DFT results

According to r²SCAN+rVV10, Cs3Tl3SrBr8 (space group R-3m, No. 166) has a me* of 0.56 m_0.
According to r2SCAN meta-GGA, ScMg2Ga3 (space group P4/mmm, No. 123) has a CIELAB lightness L* of 85, a CIELAB red-green coordinate a* of 1, a b* value of 1 and a chroma in the CIE L*a*b* colour space of 2.